We ran rVV10 on C6H3I3 in P212121 (remark: without LO-TO splitting) and found that its highest zone-center phonon frequency is 3107 cm-1.

When Co2AgGe4 in R-3m is calculated with PET-OMat-S (machine-learned potential) (remark: without LO-TO splitting), the highest zone-center phonon frequency is 239 cm-1.

When Ca4Ni4AlCd in Pmmm is calculated with PET-OMat-S (machine-learned potential) (remark: without LO-TO splitting), the highest zone-center phonon frequency is 307 cm-1.

We ran SevenNet-l3i5 (machine-learned potential) on Hg4ZnSe2Te3 in I-4m2 (remark: without LO-TO splitting) and found that its highest zone-center phonon frequency is 165 cm-1.